{"formula": "Mg2RuPt9", "sg": "P4/mmm", "case": "substitutional Ir on the Pt site (site 3 of 4), substituted fraction x = 1/18", "xc": "DFT-PBEsol", "energy of substitution [eV]": 0.76}
{"formula": "In2Ga2SSe3", "sg": "P3m1", "case": "substitutional Zn on the In site (next to 1 In and 3 S), substituted fraction x = 1/8", "xc": "DFT (LDA)", "remark": "doubtful: it includes the strain energy of another functional's geometry", "energy of substitution [eV]": 0.42}
{"formula": "CuWO3F2", "sg": "P21/m", "case": "substitutional Ag on the Cu site, substituted fraction x = 1/4", "xc": "r2SCAN+rVV10", "energy of substitution [eV]": 1.52}
{"formula": "scheelite-type lutetium orthovanadate", "case": "substitutional Ge on the vanadium site, substituted fraction x = 1/4", "xc": "BEEF-vdW", "remark": "doubtful: it includes the strain energy of another functional's geometry", "energy of substitution [eV]": 4.57}
{"formula": "TlSe-type InGaTe2", "sg": "I4/mcm", "case": "Be substituting for Ga, 1 in 8", "xc": "DFT-HSE06", "remark": "doubtful: it includes the strain energy of another functional's geometry", "energy of substitution [eV]": 0.65}
{"formula": "Hf2Zn2Ga", "sg": "P4/mbm", "case": "Sn substituting for Ga, 1 in 6", "xc": "AM05", "remark": "doubtful: it includes the strain energy of another functional's geometry", "energy of substitution [eV]": 0.36}
{"formula": "LaYAgCu", "sg": "P4mm", "case": "substitutional Cd on the Cu site, substituted fraction x = 1/8", "xc": "DFT-PBEsol", "energy of substitution [eV]": -0.29}
{"formula": "SnSbTe3", "sg": "P21/m", "case": "P substituting for Sb, 1 in 8", "xc": "rVV10", "energy of substitution [eV]": 0.72}
{"formula": "SrMgInAl2", "sg": "Imm2", "case": "substitutional Ba on the Sr site, substituted fraction x = 1/9", "xc": "DFT-PBEsol", "energy of substitution [eV]": -0.08}
{"formula": "CrGa2AlO6", "sg": "R3", "case": "substitutional Pt on the Cr site, substituted fraction x = 1/4", "xc": "DFT-r2SCAN", "energy of substitution [eV]": 6.73}
{"formula": "Hf2TiTe6", "sg": "P-3m1", "case": "substitutional Se on the Te site (site 1 of 3), substituted fraction x = 1/24", "xc": "r2SCAN+D3(BJ)", "energy of substitution [eV]": -0.82}
{"formula": "weberite (Na2MgAlF7)", "case": "substitutional O on the F site (next to 1 Al), substituted fraction x = 1/28", "xc": "r2SCAN+D3(BJ)-ATM", "remark": "doubtful: it includes the strain energy of another functional's geometry", "energy of substitution [eV]": 4.04}
{"formula": "TaFe2Al", "sg": "P4/mmm", "case": "substitutional Si on the Al site, substituted fraction x = 1/8", "xc": "DFT-PBEsol", "energy of substitution [eV]": -0.23}
{"formula": "MgLa2MnC", "sg": "P4/mmm", "case": "substitutional N on the C site, substituted fraction x = 1/6", "xc": "DFT-r2SCAN", "energy of substitution [eV]": -2.16}
{"formula": "palmierite-type Ba3Nb2O8", "sg": "R-3m", "case": "substitutional Ta on the Nb site, substituted fraction x = 1/4", "xc": "AM05", "energy of substitution [eV]": -0.51}
{"formula": "Na3InSb2", "sg": "P21/c", "case": "substitutional Ge on the Sb site (site 3 of 4), substituted fraction x = 1/16", "xc": "DFT-r2SCAN", "energy of substitution [eV]": 1.48}
{"formula": "Ti5Se8", "sg": "C2/m", "case": "substitutional S on the Se site (site 3 of 3), substituted fraction x = 1/16", "xc": "DFT-HSE06", "energy of substitution [eV]": -0.36}
{"formula": "Sc2RhGa3", "sg": "P63/mmc", "case": "substitutional Cd on the Ga site, substituted fraction x = 1/18", "xc": "DFT-PBEsol", "energy of substitution [eV]": 1.03}
{"formula": "D019 MoCo3", "sg": "P63/mmc", "case": "substitutional Nb on the Co site, substituted fraction x = 1/18", "xc": "DFT-r2SCAN", "energy of substitution [eV]": 0.84}
{"formula": "sinoite (disilicon dinitride oxide)", "case": "substitutional Rh on the Si site, substituted fraction x = 1/12", "xc": "LAK", "remark": "doubtful: it includes the strain energy of another functional's geometry", "energy of substitution [eV]": 7.52}
{"formula": "Na2ZnSn2S6", "sg": "Fdd2", "case": "Li substituting for Na, 1 in 8", "xc": "DFT-r2SCAN", "energy of substitution [eV]": 0.16}
{"formula": "Sb2AsS2", "sg": "C2/m", "case": "substitutional C on the As site, substituted fraction x = 1/6", "xc": "BEEF-vdW", "energy of substitution [eV]": 3.05}
{"formula": "Cd2HgZnSe4", "sg": "Amm2", "case": "substitutional Sb on the Cd site, substituted fraction x = 1/8", "xc": "SevenNet-0+D3(BJ) (machine-learned potential)", "energy of substitution [eV]": 1.11}
{"formula": "In5GaTe4Se2", "sg": "P3m1", "case": "substitutional Pb on the In site (site 4 of 5), substituted fraction x = 1/15", "xc": "PET-OMat-S (machine-learned potential)", "energy of substitution [eV]": 0.01}